First-principles data

1. intermetallic CoCu (P-6m2, #187): DFT-PBEsol net moment 0.78 μB per atom
2. intermetallic Fe6Co4NiPd (I4/mmm, #139): DFT-PBE net moment 2.02 μB per atom